{"compound": "Sc₂Ge₂Te₅", "space_group": "P3m1", "system": "P3m1 configuration, 14% heteroatomic pairs", "method": "LDA", "remark": "doubtful: it includes the strain energy of another functional's geometry", "energy difference ΔE with respect to the P-3m1 arrangement having 29% dissimilar-atom pairs [meV/atom]": 16.38}